First-principles data

compound	space group	system	theory	remark	result
an extra Ga atom in hydrogenated amorphous carbon (a-C:H) with 36% H	-	charge 0, mean over cells' lowest sites	PBEsol on r2SCAN geometries	not checked against measurements; the glass is a bond-switching model; charge or spin leaves the guest in some cells; the glass settled further in some cells	solution energy relative to bulk Ga 1.94 eV; solution energy (atomic Ga reference) -1.12 eV
cubic titanium nitride	Fm-3m	iron-on-nitrogen substitution	r²SCAN	not checked against measurements	Fe impurity formation energy, referenced to bulk Fe and N2 7.28 eV
amorphous phase of HfSiO4	-	one Ne atom, deepest energy well in a single cell, centered 2.7 Å from the closest atom of the undisturbed matrix, with a closest contact of 2.73 Å between Ne and O	r2SCAN on r2SCAN+rVV10 geometries	not checked against measurements; a learned potential made the glass	ΔE_sol (free gas → dissolved state, negative if exothermic) -0.02 eV
additional lead atom in the amorphous InGaZnO4 matrix	-	charge state +3, EF at midgap, averaged over the lowest-energy site of each cell	PBEsol on r2SCAN geometries	not checked against measurements; a learned potential made the glass	solution energy relative to bulk Pb -1.38 eV; solution energy (atomic Pb reference) -4.72 eV
interstitial Mg impurity in a-Si:H with hydrogen concentration of 10 at.%	-	total cell charge 0, mean over cells of the lowest-energy site	HSE06 on r2SCAN geometries	not checked against measurements; a learned potential made the glass	solution energy (atomic Mg reference) -1.89 eV
hexagonal tantalum nitride	P-6m2	aluminum-on-nitrogen substitution, rich limits from the elemental reference phases or the onset of spontaneous vacancy formation, neglecting secondary compound phases	optB86b-vdW on r2SCAN geometries	not checked against measurements; may not be converged with the cell's size	solution energy of Al under Ta-rich conditions, relative to bulk Al 6.86 eV; solution energy of Al under N-rich conditions, relative to bulk Al 9.53 eV
orthorhombic dimolybdenum carbide	Pbcn	nickel at an interstitial site	optB86b-vdW on r2SCAN geometries	not checked against measurements	solution energy of Ni relative to bulk Ni 3.01 eV
hexagonal zirconium	P63/mmc	substitutional titanium atom	optB86b-vdW on r2SCAN geometries	not checked against measurements	solution energy of Ti relative to bulk Ti 0.19 eV
extra Pb atom in porous organosilicate glass (SiCOH) with two methyl groups to three Si	-	charge state +2, EF at midgap, averaged over the lowest-energy site of each cell	r2SCAN+rVV10 on r2SCAN geometries	not checked against measurements; the glass is a bond-switching model	solution energy relative to bulk Pb 3.35 eV; solution energy (atomic Pb reference) 0.26 eV
amorphous phase of Si2N2O	-	one He atom, deepest energy well in a single cell, centered 2.58 Å from the closest atom of the undisturbed matrix, with a closest contact of 2.60 Å between He and O	rev-vdW-DF2 on r2SCAN+rVV10 geometries	not checked against measurements; a learned potential made the glass	ΔE_sol (free gas → dissolved state, negative if exothermic) 0.02 eV
hexagonal titanium diboride	P6/mmm	oxygen at an interstitial site, ground-state site, O–B coordination number 1, oxygen uptake from H2O with H2 evolution	r²SCAN	not checked against measurements	energy of solution ΔE_sol (ZPE not included) 4.92 eV; zero-point-corrected energy of solution ΔE_sol 4.75 eV
tetragonal copper dialuminide	I4/mcm	lithium-on-copper substitution	PBEsol on r2SCAN geometries	not checked against measurements	Li impurity formation energy, referenced to bulk Li and bulk Cu 0.65 eV
TiC	Fm-3m	Au on Ti's site	optB86b-vdW on r2SCAN geometries	not checked against measurements	Au impurity formation energy, referenced to bulk Au and bulk Ti 6.99 eV
Pd2Si	P-62m	F trapped at a vacancy of Pd, the lowest of the inequivalent Pd sites, F next to 1 Si, including the vacancy's formation, F taken from F2 gas, removed Pd referred to the pure element	r²SCAN	not checked against measurements	energy of solution ΔE_sol (ZPE not included) -0.65 eV; zero-point-corrected energy of solution ΔE_sol -0.63 eV
TiAl	P4/mmm	O trapped at a vacancy of Ti, O next to 2 Al and 3 Ti, including the vacancy's formation, O taken from H2O with release of H2, removed Ti referred to the pure element	RPBE on rescaled r2SCAN geometries	not checked against measurements; run without spin, though r2SCAN would give the crystal moments	energy of solution ΔE_sol (ZPE not included) 0.69 eV; dissolution energy with r2SCAN zero-point correction 0.47 eV
Mo	Im-3m	interstitial He, most stable site, He next to 4 Mo, He taken from He gas	RPBE on rescaled r2SCAN geometries	not checked against measurements	energy of solution ΔE_sol (ZPE not included) 5.48 eV; dissolution energy with r2SCAN zero-point correction 5.57 eV